Computed values

compound, symmetry, theory, result
Y2ScP2, P4/mbm, r2SCAN, unscreened Drude plasma energy 2.78 eV; lowest of the three principal unscreened plasma energies 2.73 eV; energy of the lowest plasmon mode 16.32 eV; solar absorptivity of the opaque material 60 %; luminous transmittance of a 10 nm thick film 37 %; width of the photon-energy range with hyperbolic dispersion 0.00 eV
Sc3Rh4Bi, R-3m, r2SCAN, unscreened Drude plasma energy 2.98 eV; lowest of the three principal unscreened plasma energies 2.86 eV; energy of the lowest plasmon mode 12.41 eV; solar absorptivity of the opaque material 47 %; luminous transmittance of a 10 nm thick film 26 %; width of the photon-energy range with hyperbolic dispersion 0.00 eV
Zr2CrRh, P4/mmm, r2SCAN, unscreened Drude plasma energy 2.95 eV; lowest of the three principal unscreened plasma energies 1.65 eV; energy of the lowest plasmon mode 11.52 eV; plasmonic FOM (−Re ε/Im ε) at 633 nm 0.21; solar absorptivity of the opaque material 40 %; luminous transmittance of a 10 nm thick film 24 %
Cu2ZnInS4, I-42m, r2SCAN, unscreened Drude plasma energy 2.75 eV; lowest of the three principal unscreened plasma energies 2.49 eV; energy of the lowest plasmon mode 1.38 eV; width Δ(ħω) of the transparency band above the plasmon 0.43 eV; solar absorptivity of the opaque material 70 %; luminous transmittance of a 10 nm thick film 92 %
Zr6VGa2, P-62m, r2SCAN, unscreened Drude plasma energy 2.68 eV; lowest of the three principal unscreened plasma energies 2.53 eV; energy of the lowest plasmon mode 16.13 eV; plasmonic FOM (−Re ε/Im ε) at 633 nm 0.08; solar absorptivity of the opaque material 41 %; luminous transmittance of a 10 nm thick film 23 %
InGa, C2/m, r2SCAN, unscreened Drude plasma energy 8.98 eV; lowest of the three principal unscreened plasma energies 8.49 eV; energy of the lowest plasmon mode 12.18 eV; plasmonic FOM (−Re ε/Im ε) at 633 nm 0.99; solar absorptivity of the opaque material 16 %; luminous transmittance of a 10 nm thick film 11 %
Zr2VAlN, P4/mmm, r2SCAN, unscreened Drude plasma energy 3.54 eV; lowest of the three principal unscreened plasma energies 3.10 eV; energy of the lowest plasmon mode 16.47 eV; solar absorptivity of the opaque material 46 %; luminous transmittance of a 10 nm thick film 22 %; width of the photon-energy range with hyperbolic dispersion 0.00 eV
TiTaMn4, F-43m, r2SCAN, unscreened Drude plasma energy 2.84 eV; energy of the lowest plasmon mode 9.92 eV; solar absorptivity of the opaque material 38 %; luminous transmittance of a 10 nm thick film 15 %; avg. Im ε_inter for λ from 800 to 2500 nm 50
Hf4SnC3, P63/mmc, r2SCAN, unscreened Drude plasma energy 4.16 eV; lowest of the three principal unscreened plasma energies 3.80 eV; energy of the lowest plasmon mode 19.79 eV; solar absorptivity of the opaque material 47 %; luminous transmittance of a 10 nm thick film 26 %; width of the photon-energy range with hyperbolic dispersion 0.00 eV
La3PtAg2, Cmmm, r2SCAN, unscreened Drude plasma energy 3.63 eV; lowest of the three principal unscreened plasma energies 3.21 eV; energy of the lowest plasmon mode 10.99 eV; plasmonic FOM (−Re ε/Im ε) at 633 nm 0.07; solar absorptivity of the opaque material 41 %; luminous transmittance of a 10 nm thick film 31 %
Ba5Pt5Zn2, C2/m, r2SCAN, unscreened Drude plasma energy 2.13 eV; lowest of the three principal unscreened plasma energies 1.63 eV; energy of the lowest plasmon mode 22.19 eV; solar absorptivity of the opaque material 54 %; luminous transmittance of a 10 nm thick film 37 %; width of the photon-energy range with hyperbolic dispersion 0.00 eV
Ni8Ge2Sb, C2/m, r2SCAN, unscreened Drude plasma energy 4.15 eV; lowest of the three principal unscreened plasma energies 3.68 eV; energy of the lowest plasmon mode 17.76 eV; plasmonic FOM (−Re ε/Im ε) at 633 nm 0.23; solar absorptivity of the opaque material 40 %; luminous transmittance of a 10 nm thick film 31 %
Cs3In2I5Br2, I4/mmm, r2SCAN+rVV10, unscreened Drude plasma energy 2.40 eV; lowest of the three principal unscreened plasma energies 0.18 eV; energy of the lowest plasmon mode 1.43 eV; interband threshold energy Eib 2.35 eV; width Δ(ħω) of the transparency band above the plasmon 0.93 eV; solar absorptivity of the opaque material 73 %
Ba2Mg6Al3, P-62m, r2SCAN, unscreened Drude plasma energy 3.16 eV; lowest of the three principal unscreened plasma energies 2.32 eV; energy of the lowest plasmon mode 10.32 eV; plasmonic FOM (−Re ε/Im ε) at 633 nm 0.15; solar absorptivity of the opaque material 38 %; luminous transmittance of a 10 nm thick film 28 %
TiNiAs, Pnma, r2SCAN, unscreened Drude plasma energy 2.22 eV; lowest of the three principal unscreened plasma energies 1.92 eV; energy of the lowest plasmon mode 20.71 eV; solar absorptivity of the opaque material 47 %; luminous transmittance of a 10 nm thick film 24 %; width of the photon-energy range with hyperbolic dispersion 0.00 eV
LaPd5Ag2, I4/mmm, r2SCAN, unscreened Drude plasma energy 3.76 eV; lowest of the three principal unscreened plasma energies 3.67 eV; energy of the lowest plasmon mode 8.90 eV; plasmonic FOM (−Re ε/Im ε) at 633 nm 0.04; solar absorptivity of the opaque material 44 %; luminous transmittance of a 10 nm thick film 23 %
Sr2AgAu4Zn3, P-4m2, r2SCAN, unscreened Drude plasma energy 5.32 eV; lowest of the three principal unscreened plasma energies 4.53 eV; energy of the lowest plasmon mode 8.09 eV; plasmonic FOM (−Re ε/Im ε) at 633 nm 0.89; solar absorptivity of the opaque material 26 %; luminous transmittance of a 10 nm thick film 31 %
Ti4GeC2S, P-6m2, r2SCAN, unscreened Drude plasma energy 3.35 eV; lowest of the three principal unscreened plasma energies 2.76 eV; energy of the lowest plasmon mode 20.46 eV; solar absorptivity of the opaque material 46 %; luminous transmittance of a 10 nm thick film 28 %; width of the photon-energy range with hyperbolic dispersion 0.00 eV
Ni3Ge, I4/mmm, r2SCAN, unscreened Drude plasma energy 5.28 eV; lowest of the three principal unscreened plasma energies 4.49 eV; energy of the lowest plasmon mode 18.80 eV; plasmonic FOM (−Re ε/Im ε) at 633 nm 0.52; solar absorptivity of the opaque material 36 %; luminous transmittance of a 10 nm thick film 29 %
ScCuSi, P63mc, r2SCAN, unscreened Drude plasma energy 1.84 eV; lowest of the three principal unscreened plasma energies 1.19 eV; energy of the lowest plasmon mode 15.87 eV; solar absorptivity of the opaque material 48 %; luminous transmittance of a 10 nm thick film 18 %; width of the photon-energy range with hyperbolic dispersion 0.00 eV
Tl2InSe3, C2/c, r2SCAN+rVV10, unscreened Drude plasma energy 3.00 eV; lowest of the three principal unscreened plasma energies 1.41 eV; energy of the lowest plasmon mode 13.81 eV; solar absorptivity of the opaque material 60 %; luminous transmittance of a 10 nm thick film 41 %; width of the photon-energy range with hyperbolic dispersion 0.43 eV
Sr2Pd3Cu, P63/mmc, r2SCAN, unscreened Drude plasma energy 3.03 eV; lowest of the three principal unscreened plasma energies 2.93 eV; energy of the lowest plasmon mode 7.92 eV; plasmonic FOM (−Re ε/Im ε) at 633 nm 0.12; solar absorptivity of the opaque material 46 %; luminous transmittance of a 10 nm thick film 29 %
HfNbRh6, P4/mmm, r2SCAN, unscreened Drude plasma energy 5.60 eV; lowest of the three principal unscreened plasma energies 5.16 eV; energy of the lowest plasmon mode 10.09 eV; solar absorptivity of the opaque material 37 %; luminous transmittance of a 10 nm thick film 11 %; width of the photon-energy range with hyperbolic dispersion 0.00 eV
La2YPd9, P4/mmm, r2SCAN, unscreened Drude plasma energy 4.04 eV; lowest of the three principal unscreened plasma energies 3.57 eV; energy of the lowest plasmon mode 1.05 eV; width Δ(ħω) of the transparency band above the plasmon 0.39 eV; solar absorptivity of the opaque material 52 %; luminous transmittance of a 10 nm thick film 19 %